Simulation summary

Au1 Zn1 (Pm-3m, no. 221), constrained to the CuZn lattice by r2SCAN => stiffness matrix element C44 151.7 GPa, Poisson's ratio (Hill) 0.408